First-principles data

crystal; space group; functional; result; expt.
YAlN2; R3m, rhombohedral; PET-OMat-S (machine-learned potential); volume 14.5 Å³ per atom; -
WMoN2; P3m1, trigonal; SCAN; density of states within about 0.4 eV of the Fermi energy 0.438 states/eV per atom; -
lithium zinc antimonide; P4/nmm, tetragonal; DFT (r2SCAN); volume 20.8 Å³ per atom; -
calcium magnesium nitride; P-3m1, trigonal; WC; bulk modulus B 100 GPa; -
tetragonal barium titanate; -; DFT (PBE); "a-axis lattice constant 3.997 angstrom; unit-cell parameter c 4.203 angstrom; ρ 5.767 g cm⁻³; average nearest-neighbor distance 2.094 angstrom"; a = 4.01 Å, density 5.9988 g/cm³ (tetragonal, single crystal, 298 K)
boron phosphide; P6_3/mmc, hexagonal; DFT (LDA); lowest optical phonon frequency at Γ (imaginary shown as negative) 41.88 1/cm; -
LiInSe2; P3m1; DFT (LDA); "G_Hill 12.90 GPa; aggregate Young's modulus Y (VRH) 34.59 GPa; elastic stiffness c11 63.56 GPa; elastic stiffness c12 34.12 GPa; elastic stiffness c13 20.33 GPa; elastic stiffness c33 53.91 GPa"; -
omega-niobium; -; LDA (VWN); mean Fermi velocity ⟨vF⟩ 4.636 10⁵ m/s; -